Simulation summary

## Mg2CdZnSe4 (P3m1), (11-20) surface, 10.4 Å film
r²SCAN+D3(BJ)-ATM results
remark: doubtful: it includes the strain energy of another functional's geometry
γ_surf: 0.49 J/m²

## InAl₂NP₂ (I4̄m2, No. 119), (100)-oriented surface, 9.4-Å-thick slab
HISS results
remark: doubtful: it includes the strain energy of another functional's geometry
γ_surf: 0.76 J/m²